- Al(N(CH$_{3}$)$_{3}$)* → Al* + N(CH$_{3}$)$_{3}$* on Al/Ru-terminated RuAl(110): rev-vdW-DF2 (remark: this method puts whole depositions too far uphill) surface reaction energy ΔE, each adsorbate in its own cell 0.15 eV